Calculated properties

crystal	symmetry	system	functional	remark	lowest optical phonon frequency at Γ (imaginary shown as negative) [cm-1]
Ti2SiGe	P2/m	+1.5% biaxial strain in the (001) plane	GGA-PBEsol	-	85.68
GaSbSTe2	-	sheet	GGA-PBE	-	-37.04
tetragonal Ge2HfSnO6	P4/mmm	-	GGA-PBE	-	-225.8
delta-WN	P-6m2	+3.6% uniaxial strain along [1-100]	LDA	-	447.8
t-zirconium(IV) oxide	-	under 7.5 GPa	rigid-ion Morse (force field)	doubtful: this method may have relaxed the cell to another structure than the given one	467.4
tetragonal AuLi2AsSe4	P-42m	same cell size and shape as AuLi2AsS4	GGA-PBEsol	-	-40.32
rhombohedral Ga5NAs4	R3m	-	PET-OMat-S (machine-learned potential)	-	42.40
cubic La3ScAg4	Im-3m	-	PET-OMat-S (machine-learned potential)	-	-33.60